Calculated properties

With PBE0-D3(BJ), we obtain for gaseous Hf(MeCp)2Me(OMe) a shortest Hf-C bond length (center to ligand) of 2.260 Å, an upper end of the range of central Hf to ligand C distances of 2.554 Å, a distance from the central Hf to the ligand O atom of 1.934 Å, a q$_{IAO}$ of the central Hf of 1.33 e and an atoms-in-molecules (AIM) charge of the central Hf atom of 2.29 e.

With ωB97X-D3(BJ), we obtain for gaseous HfCp2(OH)2 (name: bis(cyclopentadienyl)dihydroxohafnium) a minimum center–ligand bond length r(Hf–C) of 2.519 Å, a longest Hf(center)–C(ligand) distance of 2.542 Å, a distance from the hafnium centre to a ligand oxygen atom of 1.996 Å, a Cg–Hf–Cg angle (Cg = Cp ring centroid) of 129 °, a θ$_{min}$(Cp–Hf–O) of 103 ° and a max ∠(Cp–Hf–O) of 108 °.

Calculations on gaseous HfCpBr2⁺ (singlet, cation of: dibromo(cyclopentadienyl)hafnium) with ωB97X-D3(BJ) yield a minimum center–ligand bond length r(Hf–C) of 2.419 Å, a longest Hf(center)–C(ligand) distance of 2.447 Å, a distance from the hafnium centre to a ligand bromine atom of 2.438 Å, an angle subtended at Hf by two Br atoms of 116 °, a Br-Hf-Cp angle (min.) of 121 ° and a widest angle at hafnium between bromine and a cyclopentadienyl ring centroid of 122 °.

Calculations on gaseous Hf(MeCp)2Me(OMe)⁺ (doublet, cation of: methoxo(methyl)bis(methylcyclopentadienyl)hafnium) with ωB97X-D3(BJ) yield a minimum center–ligand bond length r(Hf–C) of 2.445 Å, a longest Hf(center)–C(ligand) distance of 2.667 Å, a Hf-O internuclear distance of 1.914 Å, a smallest C-Hf-MeCp angle of 104 degrees, a largest C-Hf-MeCp angle of 105 degrees and a C–Hf–O angle of 85 °.

With ωB97X-D3(BJ), we obtain for gaseous HfCp2(OMe)2⁺ (doublet, cation of: bis(cyclopentadienyl)dimethoxohafnium) a minimum center–ligand bond length r(Hf–C) of 2.467 Å, a longest Hf(center)–C(ligand) distance of 2.705 Å, a distance from the hafnium centre to a ligand oxygen atom of 1.907 Å, a Cg–Hf–Cg angle (Cg = Cp ring centroid) of 119 °, a θ$_{min}$(Cp–Hf–O) of 105 ° and a max ∠(Cp–Hf–O) of 113 °.

With ωB97X-D3(BJ), we obtain for gaseous Hf(MeCp)2 (name: bis(methylcyclopentadienyl)hafnium) (remark: a ground state's spin is unsure) a minimum center–ligand bond length r(Hf–C) of 2.415 Å, a longest Hf(center)–C(ligand) distance of 2.519 Å and a MeCp-Hf-MeCp angle of 151 degrees.

With ωB97X-D3(BJ), we obtain for gaseous Hf(MeCp)(NMe2) (name: (dimethylamido)(methylcyclopentadienyl)hafnium) (remark: a ground state's spin is unsure) a minimum center–ligand bond length r(Hf–C) of 2.523 Å, a longest Hf(center)–C(ligand) distance of 2.557 Å, a Hf-N internuclear distance of 2.041 Å and a MeCp-Hf-N angle of 180 degrees.